Calculated properties

Formula & Symmetry & Method & Result \\
\hline
KTlHfF6 & P-31c & r²SCAN & splitting of the top two valence bands 0.36 eV \\
scheelite-type EuO$_4$V & - & r²SCAN & m$_e$* (DOS) 13 m_0; 300 K effective density of conduction-band states N$_C$ 1.1e+21 per cm³; energy of the next same-spin conduction band above the lowest conduction band 0.00 eV; separation between E$_c$↑ and E$_c$↓ 2.78 eV; m$_h$* 4.0 m_0; density-of-states mass m$_d$* for holes 4.9 m_0 \\
C$_{15}$H$_{22}$O$_2$ & No. 5 & r²SCAN+rVV10 & average C Bader charge 0.11 e; average H Bader charge 0.03 e; average O Bader charge -1.21 e \\
AuGdPbTe$_3$ & No. 63 & r²SCAN+rVV10 & energy above the convex hull 34 meV/atom; cohesive energy (E$_{coh}$) 3.95 eV per atom; mass density 8.82 g/cc; E$_{form}$ (SOC) -0.791 eV per atom \\
CoV2Se4 & C2/m & HSE06 & computed band gap 0.95 eV \\
C$_{26}$H$_{48}$N$_2$O$_4$ & No. 2 & r²SCAN+rVV10 & avg. Bader vol. (C) 8.2 Å^3; avg. Bader vol. (H) 6.5 Å^3; avg. Bader vol. (O) 17.7 Å^3; avg. Bader vol. (N) 14.0 Å^3 \\
LiCe(CN2)2 & P21/m & r²SCAN shifted to the HSE06 gap & photon energy at which the direct absorption coefficient reaches 1 μm⁻¹ 3.78 eV; computed absorption threshold measured from the band-gap energy 0.03 eV; photon energy at which the direct absorption coefficient reaches 10 μm⁻¹ 5.84 eV; direct contribution to the absorption coefficient at 589 nm 0.00 per μm; photovoltaic efficiency limit of a 0.5 μm film from direct optical transitions 0.3 % \\
DyMnB4 & Pbam & r²SCAN & bulk elastic modulus 194 GPa \\
IrTi$_3$ & No. 71 & r²SCAN & titanium 3d density of states at the Fermi energy per eV per titanium atom 0.86; iridium 5d density of states at the Fermi energy per eV per iridium atom 0.18 \\
Cl$_6$FeNi & No. 12 & r²SCAN+U+rVV10 & m$_e$* 5.10 m_0 \\
GeSc & No. 62 & r²SCAN & volume-normalized absorption cross section of a small nanosphere in water (400–700 nm) 12 μm²/μm³; volume-normalized absorption cross section of a small nanosphere in water (700–1350 nm) 7.3 μm²/μm³ \\
Bi$_3$La$_4$N$_2$Sr$_2$ & No. 139 & r²SCAN+rVV10 & avg. Bader vol. (Sr) 21.8 Å^3; avg. Bader vol. (La) 23.4 Å^3; avg. Bader vol. (Bi) 53.0 Å^3; avg. Bader vol. (N) 18.9 Å^3 \\